Simulation summary

Q: What does r2SCAN+D3(BJ) give for CuAgCdSnS2Se2 in P1, No. 1 (remark: doubtful: the gap is so narrow that the bands may be inverted)?
A: The electron band mass is 0.05 m_e.